Calculated properties

AlGa11 [Cm]; DFT-r2SCAN; volume: 21.8 Å³ per atom
GaAlBP₃ [Imm2], at the lattice parameters of GaAlBAs₃; DFT-HSE06; calculated band-gap energy: 1.84 eV